Simulation summary

Calculations on LiI₇O₁₈ [P3] with r²SCAN+rVV10 yield a theoretical density of 4.98 g cm⁻³, an E_hull (compound itself excluded from the hull) of 34 meV per atom and an E_coh of 2.83 eV/atom.
With r2SCAN, we obtain for Ti₈Mo [P6̄2m] a theoretical density of 5.26 g cm⁻³ and an E_coh of 4.74 eV/atom.
With r2SCAN, we obtain for LiScSn [P6₃/mmc] an E_f of -0.58 eV/atom.
Calculations on LiAgMn2O5 [C2/m] with r²SCAN+U yield a theoretical density of 4.74 g cm⁻³.
Calculations on Co(OH)₂ [P2₁2₁2₁] with r2SCAN yield a max. atomic moment of 2.41 μB, a net magnetization of 0.00 T and an energy of the lowest non-ferromagnetic order relative to the ferromagnetic state of -47 meV per magnetic atom.
With PET-OMat, Reuss's bound at 300 K (on a structure that the potential relaxed and DFT didn't), we obtain for Zr4AsTe3 [P-6m2] a Reuss bulk modulus at 300 K from a machine-learning interatomic potential of 91 GPa.
Calculations on DyLuS₃ [R32] with HSE06 (remark: 4f levels left out) yield a computed lowest direct bandgap of 3.63 eV.
With r2SCAN, we obtain for Y₂ScAl₃ [P6₃/mmc] (without spin polarization) a theoretical density of 3.78 g cm⁻³, an E_coh of 4.33 eV/atom and a D(EF) of 0.50 per eV per atom.
With r²SCAN+U, we obtain for Cs2MnVF6 [P4/mmm] a volume per atom of 16.0 A^3/atom.
With HSE06, we obtain for BaSnS₂ [P2₁/c] a computed lowest direct bandgap of 2.56 eV. In the lab, it shows a band gap of 2.4 eV (monoclinic).
With r²SCAN+rVV10, we obtain for Fr₄TlIBr₄ [Cm] a theoretical density of 6.37 g cm⁻³.
With r2SCAN, we obtain for WMn2B2 [P42/mnm] a max. atomic moment of 2.46 μB, a net magnetization of 1.00 T, an absolute value of the spin polarization at EF of 5 % and an energy of the lowest non-ferromagnetic order relative to the ferromagnetic state of 61 meV per magnetic atom.
Calculations on Ni₂MnTeO₆ [R3] with r2SCAN yield a theoretical density of 6.10 g cm⁻³ and an E_coh of 4.54 eV/atom.
Calculations on Lu₂NbO₅(OH) [P1] (without spin polarization) with r2SCAN yield a theoretical density of 8.03 g cm⁻³ and an E_coh of 6.61 eV/atom.
With HSEsol, we obtain for K₃NaS₂ [P4₂/mcm] a volume per atom of 30.2 A^3/atom.
Calculations on CoFeVO₄ [Pm] with r²SCAN+U yield an E_f of -1.88 eV/atom.
With r²SCAN+rVV10, we obtain for K₂MoCl₄ [P4/mmm] a computed energy gap of 2.08 eV.
Calculations on BaHgAsF [P4/nmm] with r2SCAN yield an E_f of -1.91 eV/atom.
Calculations on IO3 [C2/m] with r²SCAN+D3 yield a theoretical density of 5.20 g cm⁻³ and an E_hull (compound itself excluded from the hull) of 131 meV per atom.
Calculations on NbIBr₃ [Cm] with HSE06 yield a computed lowest direct bandgap of 0.97 eV.
With r2SCAN, we obtain for ScZrSi₂ [Amm2] an E_f of -0.91 eV/atom.
With r2SCAN, we obtain for Li₂IrCuZn₂ [P3m1] a shear modulus of 32 GPa and an E-modulus of 86 GPa.
With PBE, we obtain for Ni₃Be₄B₃ [P6₃mc] a shear modulus of 118 GPa and an E-modulus of 294 GPa.
Calculations on Sr₂CrRuO₆ [Cmc2₁] with r²SCAN+U yield a theoretical density of 5.68 g cm⁻³ and an E_hull (compound itself excluded from the hull) of 31 meV per atom.